Crystal	Symmetry	Case	Method	Remark	Result
acidic Ga–As hydrolysis (cluster: Ga(OH)<sub>2</sub>(H<sub>2</sub>O)-AsH<sub>2</sub>, model for: GaAs, etchant: aq. H<sub>3</sub>O⁺)	-	hydrolysis reaction, 4 additional explicit waters, etchant concentration 1 mol/L	ωB97M-V/C-PCM//B3LYP-D4	this method missed its lab check; includes the metal's uptake of water; the metal may hold too few waters	Gibbs energy of the reactant complex relative to the separated reactants (25 °C) -38.6 kJ/mol; Gibbs energy of the first transition state relative to the separated reactants (3 H transfers, 25 °C) 54.1 kJ/mol; Gibbs energy of the intermediate relative to the separated reactants (with the bond whole and no new group other than water on the metal, 25 °C) 12.4 kJ/mol; Gibbs energy of the product complex relative to the separated reactants (25 °C) 13.4 kJ/mol
bare W(110)	-	reaction HfCp(NMe2)3 → C11H22HfN3* + H* (by C-H scission; HfCp(NMe2)3 = (cyclopentadienyl)tris(dimethylamido)hafnium) at a full inhibitor layer of isopropanol (bound by iPrOH → C3H7O* + ½ H2; 4.0 per nm²), 1.48 nm² cell	rev-vdW-DF2//r2SCAN+rVV10	not checked against measurements	reaction energy (from the separated reactants to the adsorbed products) 0.90 eV
4H-silicon carbide	-	S at an interstitial site (S<sub>i</sub>), in the lowest-lying minimum on its diffusion path	DFT (PBEsol)	a rival form or path lies close; not checked against measurements	relaxation volume (charge 0) 17.5 Å³
clean GaSb (110)	-	reaction Be (adatom) + Ga (top layer) → Be (top layer) + Ga (adatom) (an adatom's exchange into the top layer), slab model with a 1.58 nm² lateral cell	transition-state theory on RPBE//r2SCAN+rVV10	not checked against measurements	log10 of the rate constant of crossing the barrier in s⁻¹ (400 °C) 11.9; log10 of the rate constant of crossing the barrier in s⁻¹ (550 °C) 12.0; log10 of the rate constant of crossing the barrier in s⁻¹ (700 °C) 12.1
InGaZnO<sub>4</sub> in the amorphous state	-	Zn atom (bonded to 4 O; to 5 O without the defect; 2.34 Å from the defect) at interstitial H (charge +1; as a hydroxyl; nearest metals Zn at 2.3 Å, Zn at 2.3 Å, Zn at 2.6 Å, Zn at 2.6 Å and In at 2.8 Å)	DFT (r2SCAN)	such values missed their lab check; a learned potential made the glass	quadrupole coupling C_Q of ⁶⁷Zn 19.2 MHz; field-gradient asymmetry η 0.64
bare TiN(100) surface	-	reaction butanal → C4H8O* (in which its C bonds to the surface's N), 1.16 nm² of surface per supercell	RPBE//r2SCAN+rVV10	not checked against measurements	reaction energy (from the separated reactants to the adsorbed products) 0.36 eV
gaseous SiH2(NCO)	-	name: dihydrido(isocyanato)silicon	binary-encounter-Bethe (BEB) theory on Hartree-Fock orbitals with an ωB97M-V threshold	not checked against measurements	electron-impact ionization rate coefficient (Maxwellian electrons, kT = 2 eV) 2.6e-16 m³/s; electron-impact ionization rate coefficient (Maxwellian electrons, kT = 3 eV) 1.7e-15 m³/s; electron-impact ionization rate coefficient (Maxwellian electrons, kT = 5 eV) 1e-14 m³/s; electron-impact ionization rate coefficient (Maxwellian electrons, kT = 10 eV) 5.2e-14 m³/s
Zr(NMe2)4 adsorbed on hydroxylated hexagonal La2O3(0001), with 10.0 OH per nm²	-	coverage 0.83 per nm², intact	r2SCAN+rVV10	one of several forms of this termination; the surface is metastable, as it has a lower form	shortest bond from adsorbate Zr to surface O 2.21 Å; shortest hydrogen bond (O-H···N, from the surface's H to the acceptor) 1.80 Å; largest change in Zr-N bond length on adsorption 0.218 Å; largest change in C-N bond length on adsorption -0.016 Å; largest change in C-H bond length on adsorption 0.013 Å
tetragonal (P42/nmc) ZrO2 with Sr on 3.12% of the cation sites and compensating vacancies on 1.56% of the O sites	-	clamped to the polar phase's (111) plane at 0% biaxial strain, in its own lowest orientation, one quasi-random Zr31SrO63 cell	DFT (PBEsol)	not checked against measurements	mean optical permittivity 5.50
Br-doped β-Ga<sub>2</sub>O<sub>3</sub> (C2/m, 2.78% of O sites substituted, 1.6×10²¹ cm⁻³)	-	periodic array of neutral dopants, site beside 3 Ga (1 of them tetrahedral), at the undoped r2SCAN lattice, no spin-orbit coupling	LAK on r2SCAN geometries	not checked against measurements; forms that distort the whole host were lower	Fermi level above the conduction band edge 1.335 eV
dissociation of adsorbed C<sub>2</sub>H<sub>5</sub> into adsorbed C<sub>2</sub>H<sub>4</sub> and H on the Al/Rh-terminated RhAl(110) surface	-	-	rev-vdW-DF2	not checked against measurements	reaction energy (each species adsorbed separately) -0.51 eV
substrate-free (100) film of beta-Ga<sub>2</sub>O<sub>3</sub> (C2/m) made up of 6 cationic layers	-	indexing cell 12.2 × 3.0 × 5.8 Å, surface cell 2×1, HF coverage per face: 2 per 35 Å²	LDA on r2SCAN+rVV10 geometries	not checked against measurements; sensitive to the arrangement of H	magnitude of the difference between its faces' vacuum levels 0.01 eV
amorphous mixed oxide of indium, gallium and zinc in the atomic proportions 2:1:3	-	11 O atoms (those within 4 Å of the defect) at interstitial H (charge -1; as H on metal; nearest metals Zn at 1.6 Å, Zn at 1.9 Å, Zn at 2.1 Å, Zn at 2.3 Å and Zn at 3.0 Å)	DFT (r2SCAN)	not checked against measurements; a learned potential made the glass; usually not the lowest form at this charge; without the cell's charged background, about 0.2 eV higher per unit of positive charge	mean initial-state O 1s binding-energy shift (relative to the same atoms without the defect) -0.15 eV
gas-phase dissociative ionization e⁻ + RuEt(CO)2 → Ru(CO)2 + C2H5⁺ + 2 e⁻	-	-	r2SCAN-D4//ωB97X-D3(BJ)	not checked against measurements	thermochemical threshold energy at 0 K 10.74 eV
Zr3AlN	Cmcm	r2SCAN structure, axes a < c < b	HSE06 + Boltzmann transport with a constant mean free path	not checked against measurements	transverse orbital magnetoresistance Δρ/ρ (averaged over three axes, with field times mean free path at 100 T nm) 1.7 %; transverse orbital magnetoresistance Δρ/ρ (averaged over three axes, with field times mean free path at 1000 T nm) 54 %; longitudinal orbital magnetoresistance Δρ/ρ (averaged over three axes, with field times mean free path at 100 T nm) 0.66 %; longitudinal orbital magnetoresistance Δρ/ρ (averaged over three axes, with field times mean free path at 1000 T nm) 16 %
amorphous Al<sub>2</sub>O<sub>3</sub> surface with an OH density of 7.2 nm⁻²	-	reaction [C2H5O]* + HfCl4 → Cl* + [C2H5O]HfCl3 at a full inhibitor layer of ethanol (bound by EtOH + OH* → C2H5O* + H2O; 5.4 per nm²), 1.11 nm² slab cell, gas phase at 10 Pa	transition-state theory on r2SCAN+rVV10	not checked against measurements; from a constrained structure, not a true saddle; one patch of a glass that a learned potential made; the slab has a lower form; with estimated vibrations	Arrhenius activation energy of the reaction from the adsorbed state (250 °C) 0.51 eV; log10 of the prefactor of the reaction from the adsorbed state in s⁻¹ (250 °C) 13.1; log10 of the rate constant of the reaction from the adsorbed state in s⁻¹ (250 °C) 8.2; log10 of the reaction probability per collision (250 °C) -0.4